clean copper (111) surface, ordered monolayer of the sulfonic acid C18H38O3S (R-SO3H → RSO3* + ½ H2, R = octadecyl), surface density 4.55 molecules per nm², 1 in each cell | BEEF-vdW on rev-vdW-DF2 geometries (remark: not checked against measurements) | energy change per molecule on reaction of the gas with the uncoated surface (negative if energy is released) -1.75 eV | work function of the surface without the monolayer 4.98 eV